Mn3NiSb3As5 [Pm] | DFT (PBE) (remark: not the ground state) | avg. NN distance at the Mn site (6 neighbors): 2.481 Å
Pd2MnNiO4 [P2/m, #10] | DFT (PBEsol) | avg. NN distance at the Mn site (6 neighbors): 1.914 Å
MnGaSe2Br [P2/m] | DFT (PBEsol) (remark: not the ground state) | avg. NN distance at the Mn site (6 neighbors): 2.665 Å